Computed values

Formula & Space group & Theory & Compression modulus [GPa] \\
\hline
orthorhombic GaHo4Ge3 & Pmm2 & DFT-r2SCAN & 87 \\
orthorhombic TaCu3Te2S2 & Cmm2 & r2SCAN+rVV10 & 43 \\